[PBE0-D3(BJ)//ωB97X-D3(BJ)] gas-phase ion-pair formation e⁻ + SiCl3(NMe2) → SiCl3⁻ + NMe2⁺ (rearranged) + e⁻ (remark: not checked against measurements): thermochemical threshold energy at 0 K = 7.04 eV
[B2GP-PLYP-D3(BJ)//ωB97X-D3(BJ)] gas-phase dissociative electron attachment e⁻ + SbH(tBu)2 → SbH(tBu) + tBu⁻ (remark: not checked against measurements): thermochemical threshold energy at 0 K = 2.16 eV
[ωB97M-V//ωB97X-D3(BJ)] the gas-phase dissociative ionization e⁻ + Mg(tBu)2 → Mg(tBu) + tBu⁺ + 2 e⁻ (remark: not checked against measurements): thermochemical threshold energy at 0 K = 8.58 eV
[ωB97M-V//ωB97X-D3(BJ)] gas-phase dissociative electron attachment e⁻ + Se(NH2)(NHtBu) → Se(NHtBu)⁻ + NH2 (remark: not checked against measurements): thermochemical threshold energy at 0 K = 0.85 eV
[ωB97M-V//ωB97X-D3(BJ)] gas-phase dissociative ionization e⁻ + Rh(iPr-amd)(C2H4) → Rh(C2H4) + iPr-amd⁺ (rearranged) + 2 e⁻, iPr-amd: N,N'-diisopropylacetamidinato (remark: not checked against measurements): thermochemical threshold energy at 0 K = 8.64 eV
[CCSD(T)//ωB97X-D3(BJ)] dissociative attachment process e + CF₃CHFCF₃ → F⁻ + CF₃CHFCF₂ in the gas phase, parent molecule: 1,1,1,2,3,3,3-heptafluoropropane (remark: not checked against measurements): thermochemical threshold energy at 0 K = 1.98 eV
[ωB97M-V//ωB97X-D3(BJ)] gas-phase dissociative electron attachment e⁻ + MgCpPh → MgCp + Ph⁻ (remark: not checked against measurements): thermochemical threshold energy at 0 K = 2.15 eV
[CCSD(T)//ωB97X-D3(BJ)] F⁻/BF₃(thf) DEA channel (gas phase, BF₂(thf) as the neutral fragment), thf: tetrahydrofuran (remark: not checked against measurements): thermochemical threshold energy at 0 K = 4.14 eV
[CCSD(T)//ωB97X-D3(BJ)] the gas-phase dissociative ionization e⁻ + Se(NEt2)(OH) → Se(NEt2)⁺ + OH + 2 e⁻ (remark: not checked against measurements): thermochemical threshold energy at 0 K = 10.00 eV
[CCSD(T)//ωB97X-D3(BJ)] gas-phase dissociative electron attachment e⁻ + InCl(OtBu) → In(OtBu)⁻ + Cl (remark: not checked against measurements): thermochemical threshold energy at 0 K = 1.81 eV
[B2GP-PLYP-D3(BJ)//ωB97X-D3(BJ)] the gas-phase dissociative ionization e⁻ + SnH(NMe2) → SnH + NMe2⁺ (rearranged) + 2 e⁻ (remark: not checked against measurements): thermochemical threshold energy at 0 K = 8.52 eV
[CCSD(T)//ωB97X-D3(BJ)] gas-phase dissociative electron attachment e⁻ + Si(CH2SiMe3)F3 → SiF3⁻ + CH2SiMe3 (remark: not checked against measurements): thermochemical threshold energy at 0 K = 2.04 eV
[CCSD(T)//ωB97X-D3(BJ)] gas-phase ion-pair formation e⁻ + B(CH2tBu)Cl2 → BCl2⁻ + CH2tBu⁺ (rearranged) + e⁻ (remark: not checked against measurements): thermochemical threshold energy at 0 K = 9.57 eV
[ωB97M-V//ωB97X-D3(BJ)] gas-phase dissociative electron attachment e⁻ + SbMe2Ph → SbMe2 + Ph⁻ (remark: not checked against measurements): thermochemical threshold energy at 0 K = 1.84 eV
[r²SCAN-D4//ωB97X-D3(BJ)] gas-phase ion-pair formation e⁻ + SiCl3(hfac) → SiCl2(hfac)⁺ + Cl⁻ + e⁻, hfac: hexafluoroacetylacetonato (remark: not checked against measurements): thermochemical threshold energy at 0 K = 6.44 eV
[ωB97M-V//ωB97X-D3(BJ)] the gas-phase dissociative ionization e⁻ + BCl2(NC4H8) → BCl(NC4H8)⁺ + Cl + 2 e⁻, ligand: pyrrolidino (remark: not checked against measurements): thermochemical threshold energy at 0 K = 11.39 eV
[ωB97M-V//ωB97X-D3(BJ)] the gas-phase ion-pair formation e⁻ + Ti(SiH3)(NMe2)3 → Ti(SiH3)(NMe2)2⁻ + NMe2⁺ (rearranged) + e⁻ (remark: not checked against measurements): thermochemical threshold energy at 0 K = 8.34 eV
[CCSD(T)//ωB97X-D3(BJ)] gas-phase dissociative electron attachment e⁻ + La(iPrCp) → La⁻ + iPrCp (remark: not checked against measurements; a ground state's spin is unsure; an atom's spin-orbit lowering may be too small): thermochemical threshold energy at 0 K = 3.67 eV
[CCSD(T)//ωB97X-D3(BJ)] gas-phase dissociative electron attachment e⁻ + Se(NHMe)(NEtMe) → Se(NEtMe)⁻ + NHMe (remark: not checked against measurements): thermochemical threshold energy at 0 K = 0.53 eV
[B2GP-PLYP-D3(BJ)//ωB97X-D3(BJ)] gas-phase dissociative electron attachment e⁻ + Co(CO)2(NO)(SMe2) → Co(CO)2(SMe2) + NO⁻ (remark: not checked against measurements; spin-contaminated): thermochemical threshold energy at 0 K = 1.89 eV
[CCSD(T)//ωB97X-D3(BJ)] gas-phase ion-pair formation e⁻ + BMe2(acac) → BMe2⁺ + acac⁻ + e⁻, acac: acetylacetonato (remark: not checked against measurements): thermochemical threshold energy at 0 K = 8.96 eV
[B2GP-PLYP-D3(BJ)//ωB97X-D3(BJ)] gas-phase ion-pair formation e⁻ + In(NH2)(NHtBu)2 → In(NH2)(NHtBu)⁻ + NHtBu⁺ (rearranged) + e⁻ (remark: not checked against measurements): thermochemical threshold energy at 0 K = 5.86 eV
[r²SCAN-D4//ωB97X-D3(BJ)] gas-phase dissociative electron attachment e⁻ + Y(OH)(OEt)2 → Y(OEt)2⁻ + OH (remark: not checked against measurements): thermochemical threshold energy at 0 K = 4.46 eV
[CCSD(T)//ωB97X-D3(BJ)] gas-phase dissociative ionization e⁻ + GaCl2(OiPr) → GaCl2 + OiPr⁺ (rearranged) + 2 e⁻ (remark: not checked against measurements): thermochemical threshold energy at 0 K = 9.60 eV
[PBE0-D3(BJ)//ωB97X-D3(BJ)] gas-phase dissociative ionization e⁻ + SnMe3(SMe) → SnMe3 + SMe⁺ (rearranged) + 2 e⁻ (remark: not checked against measurements): thermochemical threshold energy at 0 K = 11.03 eV
[ωB97M-V//ωB97X-D3(BJ)] gas-phase dissociative ionization of SiF₃[N(SiMe3)2] by electron impact into SiF₃⁺, neutral N(SiMe3)2 and 2 electrons, hmds: bis(trimethylsilyl)amido (remark: not checked against measurements): thermochemical threshold energy at 0 K = 14.45 eV
[PBE0-D3(BJ)//ωB97X-D3(BJ)] dissociative electron attachment to gas-phase YCl₂(NiPr₂) yielding rearranged YCl(NiPr₂)⁻ and Cl (remark: not checked against measurements): thermochemical threshold energy at 0 K = 4.57 eV
[CCSD(T)//ωB97X-D3(BJ)] the gas-phase dissociative electron attachment e⁻ + TaEtCl4 → TaCl4 + C2H5⁻ (remark: not checked against measurements): thermochemical threshold energy at 0 K = 2.48 eV
[ωB97M-V//ωB97X-D3(BJ)] the gas-phase ion-pair formation e⁻ + MoO2Cl2(thf) → MoOCl2(thf)⁺ + O⁻ + e⁻, thf: tetrahydrofuran (remark: not checked against measurements): thermochemical threshold energy at 0 K = 11.09 eV
[CCSD(T)//ωB97X-D3(BJ)] gas-phase dissociative electron attachment e⁻ + SnEt2Cl → SnEtCl⁻ + C2H5 (remark: not checked against measurements): thermochemical threshold energy at 0 K = 0.00 eV
[PBE0-D3(BJ)//ωB97X-D3(BJ)] gas-phase dissociative ionization e⁻ + SiEt(NMe2) → SiEt + NMe2⁺ (rearranged) + 2 e⁻ (remark: not checked against measurements): thermochemical threshold energy at 0 K = 9.73 eV
[r²SCAN-D4//ωB97X-D3(BJ)] gas-phase dissociative ionization e⁻ + RhCp(CO)(thf) → Rh(CO)(thf)⁺ + Cp + 2 e⁻, thf: tetrahydrofuran (remark: not checked against measurements; a ground state's spin is unsure): thermochemical threshold energy at 0 K = 9.66 eV